DFT results

vdW-DF2 predicts that acetic acid adsorbed on bare Re(0001) (coverage 0.95 per nm², intact) (remark: at best metastable, as a reacted form is lower in r2SCAN+rVV10) has a shortest bond from adsorbate O to surface Re of 2.32 angstrom.